Simulation summary

According to PBEsol, MgCdTe2 in #156 (+1.5% (0001) biaxial strain) has an E_strain of 2.924 meV per atom, a half-trace of the in-plane stress tensor (compression negative) of 0.966 GPa and a hole eff. mass (directional harmonic avg.) of 0.262 mₑ.
At the PBEsol level, KBiHf2O6 in #38 (-1.5% (100) biaxial strain) (remark: doubtful) shows an E_strain of 6.301 meV per atom.
According to PET-OMAD-S (machine-learned potential), ZrTi4Nb3N8 in #160 (+2% uniaxial strain parallel to [0001]) has an E_strain of 3.470 meV per atom and a σ (uniaxial, tension positive) of 5.431 GPa.
At the MACE-MPA-0 (machine-learned potential) level, KNa3In2Al2 in #115 (+0.5% uniaxial strain parallel to [110]) shows an E_strain of 0.043 meV per atom and a σ (uniaxial, tension positive) of 0.107 GPa.
According to optB86b-vdW, CuZn2ScSe4 in #121 (-2% (001) biaxial strain) has an E_strain of 3.103 meV per atom and a half-trace of the in-plane stress tensor (compression negative) of -1.052 GPa.
According to rigid-ion Morse (force field), TiSn3O8 in Immm (-4.5% uniaxial strain along [100], other dimensions held) has an E_strain of 34.64 meV per atom and a σ (uniaxial, tension positive) of -22.18 GPa.
According to PBE+U, NaMnO2 in P-1 (-0.5% uniaxial strain along [001]) (remark: doubtful: it includes the strain energy of another functional's geometry) has an E_strain of 0.525 meV per atom.
At the PW91 level, wurtzite ZnS in #186 (+2.4% uniaxial strain parallel to [11-20]) shows an E_strain of 2.883 meV per atom and a σ (uniaxial, tension positive) of 2.068 GPa.
At the r²SCAN level, a free-standing 2D crystal of BN (+2% equibiaxial in-plane strain) shows an E_strain of 23.32 meV per atom and a mean in-plane 2D stress (positive = tensile) of 6.721 N/m.
At the SevenNet-l3i5 (machine-learned potential) level, FeCoNi2B2 in #42 (shear strain of +0.75% between the [100] and [010] directions) shows an E_strain of 0.147 meV per atom and a shear stress τ of 0.724 GPa.
At the r²SCAN level, Sc3TiN4 in #221 (+1% uniaxial strain parallel to [111]) shows an E_strain of 1.484 meV per atom and a σ (uniaxial, tension positive) of 4.399 GPa.
According to PET-OMAD-S (machine-learned potential), Nb2AsP in #7 (-1% uniaxial strain parallel to [100]) has an E_strain of 1.627 meV per atom and a σ (uniaxial, tension positive) of -3.134 GPa.
According to PBEsol, Ti2CO2 in #119 (+1% uniaxial strain parallel to [100]) has an E_strain of 0.695 meV per atom and a σ (uniaxial, tension positive) of 1.693 GPa.
At the PET-MAD-S 1.6 (machine-learned potential) level, Ru9Pt in #187 (-1.5% (10-10) biaxial strain) shows an E_strain of 10.83 meV per atom and a half-trace of the in-plane stress tensor (compression negative) of -8.710 GPa.
At the MACE-MPA-0 (machine-learned potential) level, CdZn3S4 in P3m1 (+1.6% uniaxial strain along [0001]) shows an E_strain of 1.784 meV per atom and a σ (uniaxial, tension positive) of 1.661 GPa.
At the PET-OMat-S (machine-learned potential) level, ZrNb2N3 in #71 (-1.2% (100) biaxial strain) shows an E_strain of 4.898 meV per atom and a half-trace of the in-plane stress tensor (compression negative) of -5.886 GPa.
At the WC level, a free-standing 2D crystal of GeSSe (+2% equibiaxial in-plane strain) (remark: doubtful: it includes the strain energy of another functional's geometry) shows an E_strain of 12.78 meV per atom.
According to MACE-MPA-0 (machine-learned potential), NbP in I41md (+1% biaxial strain in the (001) plane, other dimensions held) has an E_strain of 4.677 meV per atom and a half-trace of the in-plane stress tensor (compression negative) of 4.644 GPa.
At the rigid-ion Morse (force field) level, SrCaTi2O6 in #63 (-2.25% biaxial strain in (010), no Poisson relaxation) shows an E_strain of 15.09 meV per atom and a half-trace of the in-plane stress tensor (compression negative) of -9.716 GPa.
According to GFN1-xTB (tight binding), SiC in R-3m (-0.8% uniaxial strain along [11-20]) has an E_strain of 0.776 meV per atom and a σ (uniaxial, tension positive) of -2.659 GPa.
At the MACE-MPA-0 (machine-learned potential) level, orthorhombic tridymite (SiO2) in #20 (+2% strain along the [001] axis, no transverse cell relaxation) shows an E_strain of 1.598 meV per atom and a σ (uniaxial, tension positive) of 1.520 GPa.
At the PET-OMat-S (machine-learned potential) level, Li6CoMnN4 in #23 (+0.75% (001) biaxial strain) shows an E_strain of 0.785 meV per atom and a half-trace of the in-plane stress tensor (compression negative) of 1.857 GPa.
At the PBEsol level, Na6Cl5I in #65 (+1.5% (001) biaxial strain) shows an E_strain of 1.186 meV per atom and a half-trace of the in-plane stress tensor (compression negative) of 0.760 GPa.
According to PBEsol, a free-standing 2D crystal of InGaS2 (+2% equibiaxial in-plane strain) has an E_strain of 6.053 meV per atom and a mean in-plane 2D stress (positive = tensile) of 1.683 N/m.